Relaxed structures from a DFT study of Cl substituting for Ru at the coincidence interface of RuAl(110) with O-terminated α-quartz SiO2(0001)

They can include metastable forms and reference structures, such as a clean host or a free molecule. Learned potentials proposed many of the starting structures, and made any amorphous part.

A periodic cell (Al66ClO72Ru65Si30), relaxed in r2SCAN with the first 38 atoms held:
234
Lattice="0 8.4365 0 -14.9137 0 0 -0.4803 -0.4658 24.4985" pbc="T T T"
Si -7.204 1.386 21.048
Si -12.244 1.448 21.085
Si -4.684 5.603 21.059
Si -9.737 5.685 21.062
Si -2.287 1.564 21.209
Si -14.626 5.866 21.15
O -5.94 1.934 21.897
O -3.353 5.96 21.913
O -13.342 0.714 22.037
O -10.944 1.733 22.004
O -10.786 4.905 22.041
O -5.75 5.009 22.131
O -13.321 6.007 22.081
O -8.534 6.11 22.073
O -8.107 0.61 22.187
O -1.005 1.626 22.215
O -3.445 1.168 22.319
O -0.766 5.387 22.341
Al -2.356 5.418 23.339
Al -5.171 1.172 23.378
Al -14.395 1.254 23.397
Ru -10.044 3.383 23.498
Ru -6.549 3.363 23.513
Al -11.093 0.989 23.643
Al -8.234 5.227 23.639
Al -11.251 5.661 23.627
Ru -9.485 7.542 23.556
Ru -12.856 7.611 23.581
Ru -3.693 7.573 23.608
Al -8.305 1.555 23.715
Ru -0.801 3.388 23.709
Al -14.129 5.356 23.68
Ru -6.838 7.683 23.672
Al -2.236 1.227 23.808
Ru -3.743 3.349 23.796
Al -5.337 5.646 23.759
Ru -0.823 7.485 23.801
Ru -12.723 3.238 23.884
Ru -6.241 1.728 1.102
Ru -12.246 1.825 1.054
Ru -3.238 5.92 1.11
Ru -9.244 5.968 1.137
Ru -0.343 6.02 1.144
Ru -9.266 1.739 1.18
Ru -0.242 1.712 1.196
Ru -3.335 1.773 1.184
Al -7.767 3.851 1.159
Al -4.843 3.88 1.243
Ru -12.218 5.938 1.178
Ru -6.302 5.977 1.176
Al -10.741 8.057 1.157
Al -4.754 8.065 1.193
Al -1.736 3.831 1.288
Al -13.816 3.906 1.322
Al -10.638 3.889 1.31
Al -13.649 8.072 1.258
Al -7.779 8.081 1.253
Al -1.862 8.117 1.276
Al -13.69 1.75 3.325
Al -7.734 1.742 3.283
Al -1.784 1.749 3.298
Al -10.757 1.763 3.31
Al -4.807 1.769 3.3
Ru -12.23 3.863 3.338
Ru -9.22 3.851 3.337
Ru -6.293 3.88 3.284
Ru -3.282 3.858 3.301
Al -13.726 5.977 3.31
Al -10.725 5.965 3.308
Al -7.784 5.992 3.3
Al -4.747 5.967 3.264
Al -1.797 5.978 3.31
Ru -12.206 8.077 3.307
Ru -9.262 8.092 3.3
Ru -6.251 8.078 3.306
Ru -3.304 8.091 3.311
Ru -0.291 8.081 3.3
Ru -0.3 3.861 3.371
Ru -6.262 1.783 5.413
Ru -3.285 1.77 5.393
Ru -0.284 1.766 5.431
Al -10.778 3.868 5.422
Al -7.724 3.884 5.419
Al -4.767 3.885 5.359
Al -1.815 3.875 5.432
Ru -9.249 5.962 5.443
Ru -6.248 5.993 5.386
Ru -3.276 6 5.405
Ru -0.306 5.977 5.428
Al -13.753 8.079 5.394
Al -10.698 8.09 5.4
Al -7.771 8.104 5.386
Al -4.768 8.108 5.425
Al -1.769 8.102 5.386
Ru -12.231 1.724 5.469
Ru -9.245 1.795 5.45
Al -13.676 3.87 5.46
Ru -12.23 5.993 5.453
Al -7.719 6.04 7.444
Al -10.77 1.775 7.545
Al -7.732 1.786 7.516
Al -4.738 1.791 7.536
Al -1.802 1.799 7.476
Ru -6.243 3.896 7.517
Ru -3.341 3.913 7.497
Ru -0.296 3.879 7.514
Al -13.759 5.948 7.518
Al -10.754 5.976 7.517
Al -4.754 6.05 7.485
Ru -12.236 8.067 7.547
Ru -6.28 8.149 7.491
Ru -3.203 8.12 7.486
Al -13.716 1.798 7.569
Ru -9.246 3.897 7.572
Al -1.783 6.004 7.556
Ru -9.304 8.118 7.6
Ru -0.248 8.101 7.59
Ru -12.165 3.855 7.702
Al -1.836 3.992 9.448
Al -4.714 8.242 9.415
Ru -9.207 6.134 9.532
Ru -9.265 1.725 9.613
Al -13.915 3.882 9.645
Ru -7.798 4.027 9.582
Ru -12.314 5.91 9.645
Ru -6.254 6.08 9.604
Ru -6.254 1.84 9.719
Ru -3.167 1.835 9.749
Ru -0.372 1.756 9.669
Al -4.779 3.915 9.659
Ru -3.35 6.061 9.736
Ru -13.561 8.09 9.667
Al -1.791 8.07 9.678
Ru -10.901 8.171 9.669
Al -7.637 8.184 9.671
Ru -0.284 6.009 9.793
Ru -12.301 1.842 9.925
Ru -10.379 3.94 9.894
Al -7.736 2.529 11.535
Ru -12.14 3.685 11.471
Al -10.83 6.19 11.517
Al -4.799 6.737 11.572
Al -4.712 1.59 11.698
Al -1.485 2.586 11.709
Al -1.957 5.662 11.72
Al -14.114 1.071 11.781
Al -7.247 5.575 11.783
Al -10.492 1.647 11.926
Al -13.619 6.242 11.913
O -4.737 -0.045 12.61
O -2.252 3.972 12.656
Cl -8.889 6.813 12.664
O -7.43 4.083 12.766
O -14.48 7.985 12.806
O -9.006 2.295 12.89
O -13.506 4.608 12.875
O -11.966 6.661 12.908
O -14.908 2.349 12.96
O -6.08 6.445 12.96
O -4.526 2.642 13.083
O -1.829 6.632 13.15
O -10.763 0.486 13.192
Si -3.446 3.584 13.764
Si -0.823 7.638 13.848
Si -5.682 7.795 13.818
Si -14.05 3.444 13.874
Si -8.45 3.468 13.889
Si -11.397 7.735 14.028
O -6.825 0.378 14.335
O -1.664 0.493 14.367
O -4.143 4.904 14.37
O -9.571 4.449 14.498
O -12.903 2.616 14.698
O -14.966 4.26 14.924
O -12.527 -0.014 14.964
O -2.693 2.837 14.98
O -10.398 6.931 15.05
O -7.55 2.842 15.062
O -15.052 6.939 15.135
O -4.864 7.303 15.113
Si -7.094 1.391 15.602
Si -2.085 1.483 15.58
Si -12.361 1.428 15.683
Si -9.701 5.607 15.655
Si -4.443 5.833 15.655
Si -14.649 5.56 15.839
O -10.815 1.676 16.13
O -13.079 5.624 16.204
O -8.202 5.858 16.22
O -5.721 1.586 16.412
O -0.76 1.86 16.407
O -8.3 0.86 16.532
O -3.079 6.013 16.484
O -3.167 0.854 16.604
O -5.647 5.241 16.57
O -10.625 5.066 16.87
O -13.223 1.31 17.041
O -0.579 5.394 17.195
Si -9.707 1.252 17.251
Si -7.078 5.428 17.321
Si -4.542 1.112 17.41
Si -12.099 5.37 17.463
Si -14.721 1.396 17.61
Si -2.11 5.517 17.665
O -10.146 -0.083 18.048
O -4.953 -0.272 18.112
O -7.48 4.057 18.082
O -2.578 4.061 18.146
O -15.255 -0.013 18.191
O -9.538 2.484 18.287
O -12.63 4.08 18.272
O -6.995 6.595 18.436
O -12.093 6.651 18.451
O -4.366 2.229 18.571
O -14.722 2.494 18.793
O -2.156 6.591 18.87
Si -8.575 3.473 19.139
Si -6.024 7.63 19.197
Si -11.127 7.736 19.172
Si -3.553 3.434 19.255
Si -13.658 3.55 19.395
Si -1.211 7.786 19.39
O -6.884 0.404 19.808
O -11.991 0.507 19.798
O -4.534 4.568 19.823
O -9.361 4.709 19.818
O -14.524 4.768 19.996
O -2.167 0.456 20.06
O -7.918 2.656 20.357
O -10.316 7.029 20.371
O -5.232 6.972 20.421
O -2.643 2.956 20.51
O -15.112 7.256 20.524
O -12.827 2.867 20.584

A periodic cell (Al66ClO72Ru65Si30), relaxed in r2SCAN with the first 38 atoms held:
234
Lattice="0 8.4365 0 -14.9137 0 0 -0.4803 -0.4658 24.4985" pbc="T T T"
Si -7.204 1.386 21.048
Si -12.244 1.448 21.085
Si -4.684 5.603 21.059
Si -9.737 5.685 21.062
Si -2.287 1.564 21.209
Si -14.626 5.866 21.15
O -5.94 1.934 21.897
O -3.353 5.96 21.913
O -13.342 0.714 22.037
O -10.944 1.733 22.004
O -10.786 4.905 22.041
O -5.75 5.009 22.131
O -13.321 6.007 22.081
O -8.534 6.11 22.073
O -8.107 0.61 22.187
O -1.005 1.626 22.215
O -3.445 1.168 22.319
O -0.766 5.387 22.341
Al -2.356 5.418 23.339
Al -5.171 1.172 23.378
Al -14.395 1.254 23.397
Ru -10.044 3.383 23.498
Ru -6.549 3.363 23.513
Al -11.093 0.989 23.643
Al -8.234 5.227 23.639
Al -11.251 5.661 23.627
Ru -9.485 7.542 23.556
Ru -12.856 7.611 23.581
Ru -3.693 7.573 23.608
Al -8.305 1.555 23.715
Ru -0.801 3.388 23.709
Al -14.129 5.356 23.68
Ru -6.838 7.683 23.672
Al -2.236 1.227 23.808
Ru -3.743 3.349 23.796
Al -5.337 5.646 23.759
Ru -0.823 7.485 23.801
Ru -12.723 3.238 23.884
Ru -6.244 1.725 1.104
Ru -12.248 1.821 1.058
Ru -3.242 5.917 1.109
Ru -9.246 5.965 1.137
Ru -0.345 6.016 1.142
Ru -9.266 1.732 1.184
Ru -0.242 1.708 1.199
Ru -3.336 1.769 1.186
Al -7.772 3.847 1.159
Al -4.841 3.875 1.241
Ru -12.219 5.932 1.178
Ru -6.303 5.971 1.176
Al -10.744 8.056 1.158
Al -4.759 8.063 1.193
Al -1.739 3.826 1.29
Al -13.819 3.901 1.322
Al -10.641 3.88 1.311
Al -13.649 8.068 1.259
Al -7.779 8.076 1.252
Al -1.863 8.114 1.272
Al -13.69 1.736 3.342
Al -7.745 1.734 3.299
Al -1.782 1.741 3.305
Al -10.759 1.752 3.328
Al -4.813 1.756 3.307
Ru -12.238 3.846 3.34
Ru -9.226 3.837 3.335
Ru -3.287 3.847 3.307
Ru -6.291 3.867 3.279
Al -13.729 5.968 3.307
Al -10.727 5.953 3.307
Al -7.788 5.979 3.298
Al -4.751 5.96 3.265
Al -1.805 5.969 3.301
Ru -12.207 8.069 3.309
Ru -9.262 8.084 3.301
Ru -6.26 8.069 3.309
Ru -3.307 8.084 3.303
Ru -0.297 8.072 3.296
Ru -0.304 3.85 3.373
Ru -6.268 1.762 5.425
Ru -3.286 1.763 5.396
Al -10.796 3.848 5.409
Al -7.712 3.864 5.393
Al -4.781 3.873 5.371
Al -1.81 3.86 5.446
Ru -9.249 5.939 5.439
Ru -12.231 5.969 5.441
Ru -6.256 5.984 5.383
Ru -3.279 5.982 5.4
Ru -0.327 5.966 5.414
Al -13.763 8.058 5.381
Al -10.691 8.065 5.398
Al -7.784 8.091 5.399
Al -4.762 8.095 5.414
Al -1.785 8.094 5.373
Ru -12.233 1.696 5.52
Ru -9.263 1.775 5.494
Ru -0.282 1.75 5.452
Al -13.692 3.851 5.458
Al -7.73 6.02 7.447
Al -7.73 1.738 7.548
Al -4.736 1.782 7.533
Al -1.809 1.796 7.485
Ru -9.281 3.82 7.524
Ru -6.284 3.877 7.541
Ru -3.345 3.9 7.505
Ru -0.283 3.86 7.543
Al -13.805 5.936 7.465
Al -10.72 5.944 7.506
Al -4.756 6.021 7.467
Ru -12.251 7.998 7.518
Ru -6.265 8.122 7.486
Ru -3.206 8.105 7.488
Al -13.695 1.789 7.632
Al -1.795 5.987 7.557
Ru -9.304 8.082 7.637
Ru -0.278 8.104 7.572
Al -10.794 1.728 7.663
Ru -12.177 3.866 7.716
Al -4.706 8.241 9.425
Ru -7.886 4.012 9.546
Al -1.843 4.016 9.461
Ru -12.371 5.969 9.571
Ru -6.242 6.019 9.579
Ru -9.175 6.134 9.602
Ru -13.581 8.224 9.598
Al -7.53 8.2 9.649
Ru -9.211 1.733 9.722
Ru -0.385 1.789 9.71
Ru -6.211 1.861 9.71
Al -13.864 3.882 9.705
Al -4.756 3.896 9.672
Ru -10.5 3.957 9.72
Al -1.791 8.062 9.683
Ru -11.03 8.223 9.678
Ru -3.145 1.829 9.758
Ru -0.27 6.031 9.766
Ru -3.389 6.064 9.752
Ru -12.251 1.912 10.257
Al -10.915 6.038 11.506
Ru -9.178 7.723 11.454
Al -7.609 2.561 11.56
Al -4.914 6.715 11.586
Al -4.703 1.567 11.699
Al -1.515 2.606 11.735
Al -1.998 5.681 11.72
Al -7.531 5.788 11.749
Al -14.144 1.101 11.835
Al -13.712 6.298 11.934
Al -10.213 1.598 11.971
Cl -11.454 3.484 12.195
O -4.762 -0.07 12.62
O -2.293 3.991 12.665
O -7.464 4.222 12.681
O -14.535 7.976 12.782
O -13.88 4.827 12.927
O -11.996 6.629 12.89
O -8.818 2.286 12.986
O -14.946 2.393 12.977
O -6.316 6.57 12.953
O -10.339 0.248 13.099
O -4.553 2.63 13.083
O -1.873 6.633 13.161
Si -3.491 3.593 13.763
Si -5.76 7.843 13.823
Si -14.161 3.57 13.873
Si -8.333 3.556 13.89
Si -0.863 7.635 13.853
Si -11.277 7.677 13.932
O -6.831 0.49 14.348
O -4.211 4.916 14.345
O -1.687 0.509 14.355
O -9.497 4.48 14.495
O -12.377 0.151 14.689
O -12.954 2.731 14.651
O -2.746 2.846 14.985
O -10.334 6.908 15.002
O -7.386 2.999 15.063
O -15.038 4.232 15.071
O -15.065 6.961 15.136
O -4.953 7.293 15.105
Si -12.375 1.514 15.573
Si -7.078 1.506 15.611
Si -2.125 1.489 15.572
Si -4.477 5.84 15.646
Si -9.666 5.604 15.667
Si -14.676 5.589 15.873
O -10.859 1.776 16.111
O -13.096 5.668 16.211
O -8.188 5.88 16.262
O -0.823 1.865 16.424
O -3.094 6.02 16.449
O -8.347 1.011 16.473
O -5.737 1.618 16.477
O -3.205 0.829 16.578
O -5.638 5.231 16.603
O -10.632 5.074 16.847
O -13.274 1.222 16.882
Si -9.753 1.324 17.226
O -0.591 5.494 17.247
Si -4.544 1.108 17.431
Si -7.068 5.417 17.352
Si -12.101 5.389 17.453
Si -14.724 1.375 17.561
Si -2.14 5.556 17.662
O -10.163 -0.039 17.999
O -4.961 -0.283 18.117
O -7.487 4.037 18.085
O -2.585 4.09 18.143
O -15.255 -0.02 18.18
O -9.588 2.516 18.304
O -12.618 4.095 18.264
O -12.07 6.665 18.442
O -6.99 6.57 18.479
O -4.325 2.212 18.595
O -14.658 2.474 18.741
O -2.219 6.631 18.866
Si -8.587 3.472 19.146
Si -6.022 7.626 19.213
Si -11.105 7.755 19.154
Si -3.537 3.442 19.262
Si -13.643 3.551 19.384
Si -1.222 7.79 19.377
O -6.884 0.405 19.808
O -11.978 0.513 19.794
O -4.535 4.565 19.826
O -9.358 4.714 19.82
O -14.52 4.753 20.003
O -2.16 0.472 20.052
O -10.286 7.037 20.345
O -7.93 2.648 20.356
O -5.223 6.981 20.437
O -2.625 2.968 20.517
O -15.126 7.242 20.505
O -12.819 2.867 20.577

A periodic cell (Al66ClO72Ru65Si30), relaxed in r2SCAN with the first 38 atoms held:
234
Lattice="0 8.4365 0 -14.9137 0 0 -0.4803 -0.4658 24.4985" pbc="T T T"
Si -7.204 1.386 21.048
Si -12.244 1.448 21.085
Si -4.684 5.603 21.059
Si -9.737 5.685 21.062
Si -2.287 1.564 21.209
Si -14.626 5.866 21.15
O -5.94 1.934 21.897
O -3.353 5.96 21.913
O -13.342 0.714 22.037
O -10.944 1.733 22.004
O -10.786 4.905 22.041
O -5.75 5.009 22.131
O -13.321 6.007 22.081
O -8.534 6.11 22.073
O -8.107 0.61 22.187
O -1.005 1.626 22.215
O -3.445 1.168 22.319
O -0.766 5.387 22.341
Al -2.356 5.418 23.339
Al -5.171 1.172 23.378
Al -14.395 1.254 23.397
Ru -10.044 3.383 23.498
Ru -6.549 3.363 23.513
Al -11.093 0.989 23.643
Al -8.234 5.227 23.639
Al -11.251 5.661 23.627
Ru -9.485 7.542 23.556
Ru -12.856 7.611 23.581
Ru -3.693 7.573 23.608
Al -8.305 1.555 23.715
Ru -0.801 3.388 23.709
Al -14.129 5.356 23.68
Ru -6.838 7.683 23.672
Al -2.236 1.227 23.808
Ru -3.743 3.349 23.796
Al -5.337 5.646 23.759
Ru -0.823 7.485 23.801
Ru -12.723 3.238 23.884
Ru -6.234 1.711 1.101
Ru -12.243 1.815 1.05
Ru -3.236 5.906 1.111
Ru -9.238 5.954 1.141
Ru -0.341 6.008 1.147
Ru -9.256 1.724 1.18
Ru -0.241 1.699 1.196
Ru -3.333 1.758 1.186
Al -7.757 3.84 1.165
Al -4.837 3.865 1.249
Ru -12.211 5.925 1.177
Ru -6.295 5.961 1.183
Al -10.73 8.047 1.153
Al -4.752 8.048 1.205
Al -1.738 3.815 1.294
Al -13.813 3.894 1.319
Al -10.629 3.872 1.309
Al -13.645 8.058 1.258
Al -7.771 8.061 1.258
Al -1.86 8.103 1.275
Al -13.686 1.721 3.321
Al -10.741 1.733 3.301
Al -7.722 1.708 3.284
Al -4.793 1.731 3.312
Al -1.785 1.72 3.303
Ru -12.221 3.835 3.332
Ru -9.206 3.817 3.336
Ru -6.276 3.842 3.296
Ru -3.28 3.83 3.317
Al -10.705 5.931 3.319
Al -4.747 5.938 3.285
Al -1.795 5.948 3.316
Al -13.716 5.95 3.313
Al -7.766 5.955 3.318
Ru -12.189 8.046 3.299
Ru -6.249 8.043 3.323
Ru -9.25 8.053 3.308
Ru -3.292 8.054 3.313
Ru -0.285 8.055 3.3
Ru -0.295 3.832 3.369
Ru -12.212 1.695 5.443
Ru -9.225 1.739 5.441
Ru -6.248 1.715 5.416
Ru -3.271 1.733 5.416
Ru -0.28 1.722 5.433
Al -13.67 3.832 5.45
Al -10.748 3.824 5.407
Al -7.696 3.825 5.416
Al -4.775 3.833 5.398
Al -1.804 3.828 5.436
Ru -6.239 5.945 5.437
Ru -3.265 5.937 5.429
Ru -0.298 5.941 5.423
Al -13.714 8.04 5.37
Al -10.684 8.041 5.407
Al -7.772 8.043 5.418
Al -4.732 8.049 5.417
Al -1.777 8.057 5.394
Ru -12.203 5.947 5.454
Ru -9.219 5.905 5.474
Al -10.742 1.701 7.51
Al -7.725 1.679 7.509
Al -4.713 1.714 7.544
Al -1.792 1.73 7.528
Al -13.688 1.758 7.531
Ru -3.328 3.843 7.546
Ru -0.294 3.838 7.506
Al -13.731 5.893 7.507
Al -10.71 5.932 7.54
Al -4.756 5.945 7.537
Al -7.674 5.964 7.543
Ru -12.248 8.027 7.542
Ru -0.2 8.049 7.519
Ru -6.231 8.058 7.505
Ru -3.207 8.058 7.512
Ru -9.179 3.837 7.569
Ru -6.278 3.801 7.606
Al -1.776 5.952 7.58
Ru -9.304 8.037 7.631
Ru -12.11 3.812 7.665
Al -4.735 8.144 9.445
Al -1.826 3.893 9.467
Al -1.606 8.028 9.528
Ru -9.251 1.67 9.588
Ru -0.271 1.733 9.648
Al -4.702 3.708 9.618
Al -13.851 3.82 9.573
Ru -12.271 5.838 9.64
Ru -9.112 5.997 9.65
Al -7.604 8.082 9.561
Ru -6.22 1.73 9.74
Ru -7.82 3.848 9.659
Ru -13.554 8.035 9.687
Ru -12.214 1.765 9.787
Ru -10.384 3.856 9.818
Ru -0.24 5.912 9.805
Ru -3.301 6.131 9.823
Ru -10.974 8.044 9.755
Ru -3.115 1.629 10.002
Cl -5.075 5.275 11.278
Al -7.804 1.828 11.548
Ru -12.21 3.548 11.454
Ru -9.223 7.875 11.457
Al -10.795 5.925 11.623
Al -1.773 5.638 11.709
Al -3.25 7.977 11.691
Al -14.022 1.193 11.775
Al -4.819 1.731 11.802
Al -1.511 2.577 11.751
Al -7.588 5.88 11.769
Al -13.54 6.064 11.843
Al -10.48 1.821 11.953
O -4.665 0.059 12.743
O -2.245 4.101 12.691
O -14.541 -0.187 12.838
O -2.046 7.099 12.839
O -6.936 7.151 12.801
O -8.914 2.446 12.885
O -13.454 4.567 12.916
O -7.487 4.563 12.887
O -11.996 6.65 12.897
O -10.465 0.392 13.048
O -14.977 2.421 12.962
O -4.557 2.769 13.163
Si -5.919 7.97 13.702
Si -8.408 3.691 13.83
Si -3.468 3.725 13.791
Si -0.89 7.866 13.76
Si -14.081 3.449 13.895
Si -11.288 7.735 13.902
O -6.751 0.809 14.271
O -4.148 5.069 14.344
O -1.757 0.639 14.394
O -9.683 4.499 14.435
O -12.405 0.076 14.771
O -12.971 2.637 14.76
O -15.011 4.27 14.924
O -0.37 6.877 14.907
O -10.273 6.994 14.926
O -2.719 3.003 15.031
O -5.261 7.272 15.008
O -7.572 3.117 15.093
Si -2.174 1.619 15.62
Si -7.118 1.661 15.605
Si -9.76 5.626 15.607
Si -4.63 5.92 15.623
Si -12.387 1.421 15.664
Si -14.796 5.621 15.778
O -10.882 1.721 16.176
O -13.259 5.81 16.226
O -8.303 5.834 16.272
O -8.337 1.016 16.463
O -5.805 1.791 16.523
O -0.849 1.92 16.474
O -3.306 6.189 16.515
O -3.291 0.939 16.561
O -5.744 5.202 16.55
O -10.788 5.142 16.755
O -13.318 1.145 16.952
O -0.785 5.505 17.091
Si -9.733 1.288 17.247
Si -7.153 5.4 17.33
Si -4.632 1.173 17.432
Si -12.223 5.447 17.42
Si -14.772 1.357 17.603
Si -2.296 5.595 17.621
O -5.059 -0.252 18.042
O -10.14 -0.083 18.015
O -7.517 4.021 18.092
O -2.711 4.105 18.07
O -0.437 -0.043 18.16
O -12.731 4.119 18.192
O -9.597 2.481 18.333
O -7.036 6.558 18.456
O -12.122 6.678 18.462
O -4.363 2.179 18.669
O -14.685 2.433 18.801
O -2.254 6.587 18.897
Si -8.604 3.457 19.159
Si -6.058 7.615 19.179
Si -11.116 7.744 19.158
Si -3.558 3.431 19.262
Si -13.664 3.543 19.38
Si -1.267 7.759 19.39
O -6.903 0.387 19.818
O -11.974 0.513 19.796
O -9.375 4.705 19.823
O -4.546 4.536 19.858
O -14.534 4.744 20.009
O -2.19 0.438 20.082
O -7.932 2.652 20.372
O -10.305 7.028 20.353
O -5.215 6.962 20.376
O -12.788 2.875 20.547
O -2.583 2.961 20.475
O -15.128 7.235 20.491

A periodic cell (Al66ClO72Ru65Si30), relaxed in r2SCAN with the first 38 atoms held:
234
Lattice="0 8.4365 0 -14.9137 0 0 -0.4803 -0.4658 24.4985" pbc="T T T"
Si -7.204 1.386 21.048
Si -12.244 1.448 21.085
Si -4.684 5.603 21.059
Si -9.737 5.685 21.062
Si -2.287 1.564 21.209
Si -14.626 5.866 21.15
O -5.94 1.934 21.897
O -3.353 5.96 21.913
O -13.342 0.714 22.037
O -10.944 1.733 22.004
O -10.786 4.905 22.041
O -5.75 5.009 22.131
O -13.321 6.007 22.081
O -8.534 6.11 22.073
O -8.107 0.61 22.187
O -1.005 1.626 22.215
O -3.445 1.168 22.319
O -0.766 5.387 22.341
Al -2.356 5.418 23.339
Al -5.171 1.172 23.378
Al -14.395 1.254 23.397
Ru -10.044 3.383 23.498
Ru -6.549 3.363 23.513
Al -11.093 0.989 23.643
Al -8.234 5.227 23.639
Al -11.251 5.661 23.627
Ru -9.485 7.542 23.556
Ru -12.856 7.611 23.581
Ru -3.693 7.573 23.608
Al -8.305 1.555 23.715
Ru -0.801 3.388 23.709
Al -14.129 5.356 23.68
Ru -6.838 7.683 23.672
Al -2.236 1.227 23.808
Ru -3.743 3.349 23.796
Al -5.337 5.646 23.759
Ru -0.823 7.485 23.801
Ru -12.723 3.238 23.884
Ru -12.248 1.821 1.05
Ru -6.243 1.722 1.103
Ru -3.241 5.917 1.109
Ru -9.246 5.966 1.139
Ru -0.345 6.018 1.142
Ru -9.265 1.733 1.181
Ru -0.246 1.706 1.194
Ru -3.341 1.767 1.181
Al -7.772 3.847 1.161
Al -4.846 3.875 1.239
Ru -12.22 5.935 1.176
Ru -6.304 5.973 1.177
Al -10.742 8.055 1.158
Al -4.759 8.06 1.198
Al -1.738 3.827 1.286
Al -13.819 3.903 1.318
Al -10.639 3.883 1.308
Al -13.65 8.068 1.258
Al -7.781 8.075 1.257
Al -1.867 8.113 1.277
Al -13.695 1.741 3.312
Al -7.741 1.734 3.288
Al -1.796 1.739 3.29
Al -10.753 1.754 3.308
Al -4.814 1.755 3.306
Ru -9.228 3.841 3.333
Ru -3.287 3.848 3.293
Ru -12.237 3.855 3.331
Ru -6.291 3.868 3.28
Al -13.731 5.969 3.308
Al -10.724 5.955 3.31
Al -7.793 5.977 3.305
Al -4.753 5.957 3.264
Al -1.8 5.97 3.308
Ru -12.209 8.067 3.309
Ru -9.267 8.082 3.307
Ru -6.262 8.067 3.317
Ru -3.311 8.078 3.313
Ru -0.295 8.073 3.299
Ru -0.305 3.852 3.367
Al -4.765 3.865 5.348
Ru -12.243 1.713 5.444
Ru -3.29 1.75 5.396
Ru -6.274 1.758 5.43
Ru -0.3 1.754 5.41
Al -10.788 3.852 5.402
Al -7.723 3.869 5.39
Al -1.831 3.864 5.418
Ru -9.258 5.951 5.442
Ru -6.254 5.977 5.388
Ru -3.281 5.985 5.401
Ru -0.309 5.967 5.428
Al -13.757 8.069 5.402
Al -10.712 8.08 5.42
Al -7.784 8.087 5.417
Al -4.779 8.09 5.436
Al -1.779 8.085 5.387
Ru -9.243 1.77 5.46
Al -13.68 3.858 5.454
Ru -12.234 5.984 5.45
Al -10.763 1.73 7.5
Al -13.755 1.773 7.522
Al -4.731 1.755 7.54
Al -1.8 1.772 7.475
Ru -6.237 3.845 7.492
Ru -9.244 3.866 7.524
Ru -3.342 3.885 7.498
Ru -0.319 3.868 7.489
Al -13.757 5.933 7.524
Al -10.775 5.957 7.527
Al -7.725 6.013 7.45
Al -4.754 6.02 7.472
Ru -6.296 8.124 7.531
Ru -3.212 8.096 7.497
Al -7.765 1.74 7.561
Al -1.802 5.984 7.559
Ru -12.274 8.066 7.563
Ru -9.327 8.056 7.643
Ru -0.271 8.077 7.585
Ru -12.167 3.816 7.687
Al -4.702 8.224 9.44
Ru -7.749 3.963 9.513
Al -1.849 3.974 9.451
Al -13.966 3.877 9.587
Ru -9.198 6.022 9.575
Ru -6.24 5.986 9.582
Ru -0.358 1.739 9.679
Ru -6.224 1.845 9.745
Al -4.729 3.872 9.662
Ru -12.284 5.827 9.67
Ru -13.596 8.027 9.702
Al -1.782 8.047 9.684
Al -7.548 8.125 9.731
Ru -12.373 1.815 9.764
Ru -3.136 1.802 9.768
Ru -10.366 3.832 9.823
Ru -3.387 6.045 9.765
Ru -0.311 5.984 9.786
Ru -11.011 8.045 9.775
Cl -9.757 1.533 10.36
Ru -12.266 3.564 11.455
Al -7.53 2.744 11.608
Al -10.812 5.856 11.638
Al -4.906 6.702 11.596
Ru -9.235 7.697 11.595
Al -4.669 1.558 11.719
Al -1.492 2.572 11.728
Al -1.973 5.662 11.734
Al -7.564 5.834 11.741
Al -14.058 1.112 11.806
Al -13.601 6.24 11.918
Al -10.683 2.007 12.436
O -4.737 -0.069 12.638
O -2.275 3.975 12.659
O -7.419 4.286 12.77
O -14.476 8.019 12.809
O -8.95 2.46 12.914
O -13.542 4.627 12.887
O -6.317 6.596 12.936
O -14.94 2.364 12.993
O -11.96 6.622 12.959
O -10.439 0.365 13.111
O -4.539 2.626 13.105
O -1.804 6.63 13.161
Si -3.467 3.595 13.765
Si -0.819 7.669 13.842
Si -5.762 7.855 13.819
Si -14.08 3.475 13.887
Si -8.373 3.623 13.915
Si -11.278 7.709 13.967
O -6.846 0.501 14.334
O -1.693 0.516 14.346
O -4.19 4.928 14.334
O -9.541 4.546 14.506
O -12.394 0.102 14.791
O -12.963 2.682 14.798
O -15.001 4.315 14.923
O -2.715 2.869 14.998
O -10.26 6.999 15.018
O -7.478 2.973 15.074
O -15.042 7.007 15.15
O -4.977 7.293 15.111
Si -7.085 1.496 15.614
Si -2.098 1.501 15.568
Si -4.477 5.843 15.638
Si -12.368 1.454 15.68
Si -9.659 5.668 15.691
Si -14.666 5.609 15.836
O -10.833 1.738 16.144
O -13.093 5.665 16.208
O -8.167 5.884 16.266
O -5.718 1.636 16.438
O -0.763 1.86 16.392
O -3.099 6.035 16.447
O -8.315 0.971 16.514
O -3.178 0.859 16.59
O -5.63 5.213 16.594
O -10.629 5.134 16.862
O -13.241 1.172 17.002
O -0.602 5.441 17.191
Si -9.723 1.294 17.258
Si -4.539 1.123 17.416
Si -7.05 5.413 17.356
Si -12.112 5.399 17.461
Si -14.728 1.368 17.588
Si -2.14 5.539 17.641
O -10.148 -0.066 18.024
O -4.967 -0.267 18.097
O -7.48 4.035 18.086
O -2.599 4.077 18.122
O -0.382 -0.017 18.186
O -9.572 2.504 18.316
O -12.619 4.092 18.258
O -6.97 6.565 18.481
O -12.099 6.671 18.457
O -4.346 2.218 18.592
O -14.682 2.486 18.75
O -2.201 6.598 18.861
Si -8.579 3.474 19.152
Si -6.01 7.634 19.208
Si -11.117 7.748 19.167
Si -3.542 3.44 19.255
Si -13.647 3.553 19.382
Si -1.24 7.777 19.389
O -6.882 0.405 19.806
O -11.979 0.516 19.794
O -4.533 4.565 19.826
O -9.355 4.718 19.816
O -14.517 4.762 19.994
O -2.183 0.45 20.067
O -7.923 2.655 20.363
O -10.302 7.032 20.356
O -5.206 6.986 20.427
O -2.618 2.961 20.499
O -15.128 7.244 20.509
O -12.821 2.866 20.571
